Compound; Case; Method; Cleavage energy [J/m2]
2H-stannic sulfide; two-dimensional structure, number of layers: 1; PBE+D3(BJ); 0.32